We ran DFT (LDA) on a thin film exposing the (010) face of IrGa2O6 (slab thickness of about 10 Å, indexed in the ordered cell, O atoms nearest the surface replaced with Se) and found that its work function is 5.51 eV.